Computed values

With HSE06 with 50% exact exchange, we obtain for LiLuO2 (I41/amd) (share: 50) a HSE06 band gap with 50% exact exchange of 7.70 eV.